Compound	Case	Theory	Remark	log10 of the probability of reaction per impinging gas molecule at 300 °C, provided the layer does not block it
surface reaction CH3CH(CH3)OH_ads → CH3CH(CH3)O_ads + H_ads on Ru(0001) with 2.9 × 10¹⁴ cm⁻² of preadsorbed PF3	1.02 nm² surface supercell	harmonic transition-state theory on rev-vdW-DF2	this method missed its lab check on clean surfaces' barriers; any barrier to entering the layer is left out; may be too fast, as any rise to the separated fragments isn't counted	-0.2